{"compound": "atomic I adsorbed on Ni/Si-terminated NiSi(111) precovered with 1.9 Me-amd per nm²", "system": "1.54 nm² cell, Me-amd: N,N'-dimethylacetamidinate", "method": "RPBE//rev-vdW-DF2", "remark": "the same calculation in rev-vdW-DF2 missed its lab check on clean surfaces; the layer rearranges into a higher form than its reference, and a lower one may exist; the search may have missed a lower arrangement of the layer", "adsorption energy ΔE_ads (exothermic negative) [eV]": -2.16}
{"compound": "Zn(C2H5)2 on Ir(111) with 1.9 hfac nm⁻² preadsorbed", "system": "1.61 nm² cell, hfac: hexafluoroacetylacetonate", "method": "RPBE//rev-vdW-DF2", "remark": "the same calculation in rev-vdW-DF2 missed its lab check on clean surfaces", "adsorption energy ΔE_ads (exothermic negative) [eV]": 0.93}
{"compound": "Mo(N(CH3)2)4 adsorbed on Al-precovered Mo(321) (5.4 Al/nm²)", "system": "1.67 nm² cell", "method": "RPBE//rev-vdW-DF2", "remark": "the same calculation in rev-vdW-DF2 missed its lab check on clean surfaces", "adsorption energy ΔE_ads (exothermic negative) [eV]": 0.38}
{"compound": "HBr adsorbed on a clean amorphous HfO2 surface", "system": "coverage 0.84 per nm², intact", "method": "r2SCAN+rVV10", "remark": "not checked against measurements; one small patch, and a learned potential made the glass; at best metastable, as a reacted form is lower in r2SCAN+rVV10", "adsorbate binding energy Eb (more negative = stronger binding) [eV]": -0.61}
{"compound": "AlH3(N(CH3)3) adsorbed on Al-terminated RuAl(100) precovered with 3.1 (Cp) per nm²", "system": "1.61 nm² cell", "method": "RPBE//rev-vdW-DF2", "remark": "the same calculation in rev-vdW-DF2 missed its lab check on clean surfaces", "adsorption energy ΔE_ads (exothermic negative) [eV]": 0.22}
{"compound": "c-CH2CH2CH2CH2CH2CH2CH2CH2/Rh(100)", "method": "r2SCAN+rVV10//rev-vdW-DF2", "remark": "the same calculation in rev-vdW-DF2 missed its lab check", "adsorption energy ΔE_ads (exothermic negative) [eV]": -1.16, "formation energy relative to CH4(g) and H2(g) [eV]": 5.03}
{"compound": "CO adsorbed on α-Al2O3(1-102) fluorinated to 8.2 terminal (μ1) F and 8.2 bridging F per nm²", "system": "coverage 0.82 per nm², intact", "method": "RPBE-D3//r2SCAN+rVV10", "remark": "not checked against measurements; the surface is metastable, as it has a lower form", "adsorbate binding energy Eb (more negative = stronger binding) [eV]": -0.15}
{"compound": "atomic Cl adsorbed on Ru/Si-terminated CsCl-type RuSi(110) precovered with 12.3 F per nm²", "system": "0.97 nm² cell", "method": "optB88-vdW//rev-vdW-DF2", "remark": "the same calculation in rev-vdW-DF2 missed its lab check on clean surfaces; the surface itself rearranges; the layer rearranges into a lower form than its reference; the layer has a lower arrangement that the search missed; may include a further rebuilding of the surface", "adsorption energy ΔE_ads (exothermic negative) [eV]": -2.81}
{"compound": "CH3CH2I* on CH2CHCH2-precovered Ru(0001), 2.9 CH2CHCH2 nm⁻²", "system": "1.02 nm² cell", "method": "rev-vdW-DF2", "remark": "this method missed its lab check on clean surfaces", "adsorption energy ΔE_ads (exothermic negative) [eV]": -1.15, "adsorption energy difference from the bare surface (positive if weaker) [eV]": 0.28}
{"compound": "BCl3 on clean tetragonal SrTiO3(001) with an outermost SrO layer", "system": "coverage 0.83 per nm², intact", "method": "r2SCAN+rVV10", "remark": "not checked against measurements; the real surface's reconstruction is left out", "adsorbate binding energy Eb (more negative = stronger binding) [eV]": -4.19}
{"compound": "AlCl3 on the Al/Rh-terminated (110) surface of RhAl at an initial PF3 coverage of 3.0 nm⁻²", "system": "1.01 nm² cell", "method": "r2SCAN+rVV10//rev-vdW-DF2", "remark": "the same calculation in rev-vdW-DF2 missed its lab check on clean surfaces", "adsorption energy ΔE_ads (exothermic negative) [eV]": -2.17}
{"compound": "MoF6 adsorbed on bare GaAs(110)", "system": "coverage 0.74 per nm², intact", "method": "rev-vdW-DF2//r2SCAN+rVV10", "remark": "the same calculation in r2SCAN+rVV10 missed its lab check", "adsorbate binding energy Eb (more negative = stronger binding) [eV]": -0.61}
{"compound": "CH3C(CH2)NH2 adsorbed on Al/Cu-terminated θ-CuAl2(101)", "method": "r2SCAN+rVV10//rev-vdW-DF2", "remark": "the same calculation in rev-vdW-DF2 missed its lab check", "adsorption energy ΔE_ads (exothermic negative) [eV]": -1.19, "E_f [CH4(g)/NH3(g)/H2(g) reference] [eV]": 2.45}
{"compound": "acetylacetone (enol) adsorbed on β-Si3N4(0001) with 6.0 Si-H and 6.0 NH per nm²", "system": "coverage 0.67 per nm², intact", "method": "r2SCAN+rVV10", "remark": "not checked against measurements", "adsorbate binding energy Eb (more negative = stronger binding) [eV]": -0.57}
{"compound": "Co(acac)2 adsorbed on Si-terminated CoSi2(111) precovered with 2.7 N(CH3)2 per nm²", "system": "1.49 nm² cell, acac: acetylacetonate", "method": "RPBE//rev-vdW-DF2", "remark": "the same calculation in rev-vdW-DF2 missed its lab check on clean surfaces", "adsorption energy ΔE_ads (exothermic negative) [eV]": 1.20, "adsorption energy difference from the bare surface (positive if weaker) [eV]": 0.52}